First-principles data

compound, space group, functional, result
CrNb3S6 (chromium niobium sulfide), "P6322, No. 182", r2SCAN, μ_Cr 2.84 μB
BaY2Si2S8, Cc, r2SCAN, calculated bandgap energy 3.20 eV
Ta2PtS5 (tantalum platinum sulfide), "Cmcm, No. 63", r²SCAN+rVV10, solar absorptance at zero transmittance 66 %; luminous transmittance T_lum for a 10 nm thin film 45 %; energy width ΔE of the hyperbolic window 0.00 eV; average interband ε₂ between 800 and 2500 nm 5.2
C11H14O5, "P21, No. 4", r²SCAN+rVV10, energy above the hull (EAH) 210 meV/atom; cohesive energy Ec 4.76 eV/atom; mass per unit volume 1.48 g/cm3
intermetallic CaMg5Ag2, "Immm, No. 71", r2SCAN, Vzz(Ca) 2.27 ×10²¹ V/m²; Ca quadrupolar asymmetry parameter ηQ 0.01; magnitude of the Ca quadrupole coupling constant 2.24 MHz; highest nuclear quadrupole resonance frequency of calcium 0.481 MHz; Vzz(Ag) -2.89 ×10²¹ V/m²; Ag quadrupolar asymmetry parameter ηQ 0.16
PuI2F4, "P-1, No. 2", r²SCAN+rVV10, electronic density of states N(EF) with SO coupling 0.66 per eV per atom
Ca2CuSi, Amm2, r2SCAN, average net Bader charge per Ca atom 1.33 e; average net Bader charge per Cu atom -1.21 e; average net Bader charge per Si atom -1.45 e
AgGeTeS, "Cm, No. 8", r²SCAN+rVV10, shortest Ge–S bond length 2.21 Å; shortest Ag–S bond length 2.59 Å; shortest Ge–Te bond length 2.73 Å